First-principles data

tetragonal LaAuO (P4/nmm) was studied in mBEEF, where its average volume per atom equals 20.7 Å³ per atom.
BaIrRhC2 (I-4m2) (on the lattice of BaIrRhB2) was studied in LDA, where its density of electronic states g(E) within roughly 0.2 eV on either side of the Fermi level equals 0.338 states/eV per atom.
rock-salt magnesium selenide (Fm$\bar{3}$m) (-3% (001) biaxial strain, out-of-plane dimension fixed) was studied in SCAN0, where its calculated direct band gap equals 5.124 eV. Experiment gives unstrained MgSe (zincblende, F-43m) a band gap of 4.0 eV.
Within PET-OMAD-S (machine-learned potential), cubic PdSn$_2$ (Fm$\bar{3}$m) (+3% strain along [001], no Poisson relaxation) (remark: without LO-TO splitting) is found to have a top zone-centre optical mode of 131 cm^-1.
Within PBEsol, tetragonal KAlS$_2$ (I$\bar{4}$2d) is found to have a total (electronic + ionic) dielectric constant of 8.7.
Within PET-MAD-S 1.6 (machine-learned potential), cubic Cs$_2$ZnSnCl$_6$ (Fm$\bar{3}$m) is found to have a lowest optical phonon frequency at Γ (imaginary shown as negative) of 32.15 cm^-1.
tetragonal MgTi$_2$Rh$_3$ (P4/mmm) was studied in r2SCAN, where its formation energy from the elements equals -0.83 eV/atom.
Within PET-OMAD-S (machine-learned potential), orthorhombic ZrRuSi (Pnma) is found to have a G$_{VRH}$ of 73.01 GPa, a Hill Young's modulus E$_H$ of 192.5 GPa, a ν$_{VRH}$ of 0.318, a polycrystalline P-wave velocity of 5.952 km s⁻¹, a v$_t$ (polycrystal) of 3.074 km s⁻¹ and an elastic Debye temperature θ$_D$ of 408.4 K.
Within HSE06, monoclinic Cd$_4$Hg$_2$Se$_2$TeS$_3$ (C2) (at a pressure of 6 GPa) (remark: without LO-TO splitting) is found to have a top zone-centre optical mode of 313 cm^-1.
trigonal Sn$_2$SiGe$_3$ (P3m1) was studied in PET-OMat-S (machine-learned potential), where its lowest optical phonon frequency at Γ (imaginary shown as negative) equals 39.07 cm^-1.
orthorhombic Mg$_2$Pd$_2$Al (Immm) (+1.5% strain along [001], no Poisson relaxation) was studied in r2SCAN, where its lowest optical phonon frequency at Γ (imaginary shown as negative) equals 84.80 cm^-1.
orthorhombic Nb$_4$CN$_3$ (Fmm2) was studied in MACE-MPA-0 (machine-learned potential), where its v$_t$ (polycrystal) equals 4.174 km s⁻¹ and its elastic Debye temperature θ$_D$ equals 624.9 K.
orthorhombic silver aluminate (Pna2$_1$) ((001)-plane biaxial strain: -2.4%) was studied in PBEsol, where its lowest optical phonon frequency at Γ (imaginary shown as negative) equals 51.34 cm^-1.
tetragonal TaNb$_2$Ga (P4/mmm) was studied in PBEsol, where its bulk modulus B equals 186 GPa.
Within HSE06, tetragonal TaRhPtZn (I$\bar{4}$m2) is found to have a bulk modulus B of 242 GPa.
cubic RbNaTa$_2$O$_6$ (Fm$\bar{3}$m) was studied in MGGAC, where its conduction-band effective mass equals 0.43 m_e.
Within PBEsol, rhombohedral InGaPSb (R3m) (under uniaxial strain of +2.4% in the [0001] direction) (remark: without LO-TO splitting) is found to have a top zone-centre optical mode of 309 cm^-1.
rhombohedral Li$_3$NbS$_3$Te (R3m) ((0001)-plane biaxial strain: +2%) was studied in DSH, where its calculated direct band gap equals 4.644 eV.
Within MS-PBEl, hexagonal YLiO$_2$ (P6$_3$/mmc) is found to have a conduction-band effective mass of 0.52 m_e.
Within PBEsol, rhombohedral CrSbF$_6$ (R$\bar{3}$) is found to have a G$_{VRH}$ of 19.25 GPa, a Hill Young's modulus E$_H$ of 38.26 GPa, a C$_{11}$ of 34.06 GPa, a C$_{12}$ of -14.46 GPa, a C$_{13}$ of 13.02 GPa and a C$_{33}$ of 50.11 GPa.
orthorhombic Ti$_2$GaGe$_3$ (Amm2) was studied in r2SCAN+SOC, where its density of electronic states g(E) within roughly 0.2 eV on either side of the Fermi level equals 0.305 states/eV per atom.
Within PBEsol, monoclinic Cs$_3$RbAu$_2$P$_2$ (Pm) ((001)-plane biaxial strain: -3%) (remark: doubtful) is found to have an average electronic part of the relative permittivity of 7.605 and a long-wavelength refractive index n$_∞$ averaged over polarisation directions of 2.758.
Within r2SCAN, orthorhombic Cu$_2$ZnPbS$_2$Se$_2$ (Fmm2) (remark: without LO-TO splitting) is found to have a top zone-centre optical mode of 292 cm^-1.
Within PET-OMAD-S (machine-learned potential), tetragonal Pb$_4$S$_2$SeTe (I$\bar{4}$m2) (at a pressure of 1 GPa) is found to have an average volume per atom of 28.0 Å³ per atom.
HfZrTi2Ta4Ge4 (Amm2) was studied in r2SCAN, where its longest Ge bond length in the first coordination shell equals 2.793 Å.
rhombohedral MgHg$_6$Se$_5$Te$_2$ (R3m) was studied in vdW-DF-cx, where its average volume per atom equals 31.5 Å³ per atom.
Within LDA, hexagonal KLaO$_2$ (P6$_3$/mmc) is found to have a bulk modulus B of 78 GPa.
Within MACE-MPA-0 (machine-learned potential), Ca2HgSi (Fm-3m) is found to have a polycrystalline P-wave velocity of 3.866 km s⁻¹, a v$_t$ (polycrystal) of 2.304 km s⁻¹ and an elastic Debye temperature θ$_D$ of 259.6 K.
Within r2SCAN, BiAlS3 (P21/m) is found to have an average volume per atom of 23.7 Å³ per atom.
cubic TiAg$_2$In (F$\bar{4}$3m) was studied in PET-OMAD-S (machine-learned potential), where its formation energy from the elements equals -0.02 eV/atom.
tetragonal Mg$_2$HfZr$_7$Zn$_2$ (I4mm) was studied in MACE-MPA-0 (machine-learned potential), where its average volume per atom equals 21.6 Å³ per atom.
Within GW (G₀W₀@HSE06), rhombohedral KIrS$_2$ (R3m) (under uniaxial strain of -1.5% in the [0001] direction) is found to have a calculated energy gap of 2.50 eV.